| compound | system | functional | remark | EB(Mo 3d5/2) (EF = 0, calibrated to one experimental line) [eV] | Mo 3d5/2 binding energy shift relative to the substrate peak [eV] |
|---|---|---|---|---|---|
| bare Mo(110) | surface Mo atom (bonded to 10 Mo, and to O and C of the adsorbate; level with the adsorbate-free surface's top heavy atom; one of 3 alike) beside intact adsorbed Cr(CO)6, coverage 0.89 per nm² | PBEsol ΔSCF on r²SCAN+rVV10 geometries | its lab check passed, but had no case like this | 227.85 | -0.05 |